First-principles data

orthorhombic BaAu2SnSe4 in I222
functional: r2SCAN
lowest optical phonon at the zone centre (negative if imaginary): 30.59 cm⁻¹